compound, space group, case, method, result
AgCo2Ru2, #107, -, DFT (PBEsol), bulk modulus B 228 GPa
1T-HfSe2, P-3m1, "+4.5% uniaxial strain along [1-100], other dimensions held", HSE06+D3, ⟨d_NN⟩ 2.667 Å; shortest Se–X distance (X in the first shell) 2.667 Å; longest Se bond length in the first coordination shell 2.704 Å
MgSe4Zn3, #6, -, DFT (PBEsol), calculated bandgap energy 1.45 eV
Br4HK5, #166, -, PET-MAD-S 1.6 (machine-learned potential), stiffness matrix element C44 12.54 GPa; polycrystalline Poisson's ratio ν (Hill average) 0.246; v_L (polycrystal) 3.175 km s⁻¹; polycrystalline shear wave velocity 1.842 km s⁻¹; Debye temperature (elastic) 188.6 K
Ni3PdPtZr, #160, -, EAM (force field), atomic volume 13.8 Å3/atom
As2In3La, #164, using the Li3LaAs2 cell parameters, WC, density of electronic states g(E) within roughly 0.2 eV on either side of the Fermi level 0.565 states/eV per atom
Sn3CuNi2, R-3c, on the lattice of Sn3CuAg2, DFT (PBEsol), density of electronic states g(E) within roughly 0.4 eV on either side of the Fermi level 0.624 states/eV per atom; polycrystalline shear modulus in the Voigt-Reuss-Hill approximation 24.80 GPa; aggregate Young's modulus Y (VRH) 59.02 GPa; stiffness matrix element C11 59.24 GPa; stiffness matrix element C12 15.52 GPa; stiffness matrix element C13 18.01 GPa
CdInLiSeTe2, #1, "P1 ordered phase, 50% dissimilar pairs", PET-OMAD-S (machine-learned potential), ΔH_f -0.57 eV/atom